DFT results

Hf2Ti2VN5 (C2/m, No. 12), biaxially strained by +2% in the (001) plane
functional: LAK
density of states within about 0.2 eV of the Fermi level: 0.353 states/eV per atom

Ag4CuNiSn2 (Pm, No. 6), biaxially strained by -1.2% in the (010) plane
functional: GGA-PBE
density of states within about 0.2 eV of the Fermi level: 0.369 states/eV per atom

Hf2Ni2GeSi3 (Pm, No. 6), +2% strain along [100], no Poisson relaxation
functional: GGA-PBE
density of states within about 0.2 eV of the Fermi level: 0.514 states/eV per atom
energy relative to the unstrained cell: 4.306 meV/atom
uniaxial stress, positive in tension: 3.972 GPa

Al2AsN (Cm, No. 8), biaxially strained by +0.5% in the (010) plane
functional: r2SCAN meta-GGA
density of states within about 0.2 eV of the Fermi level: 0.018 states/eV per atom
energy relative to the unstrained cell: 0.496 meV/atom
mean in-plane stress, positive in tension: 1.055 GPa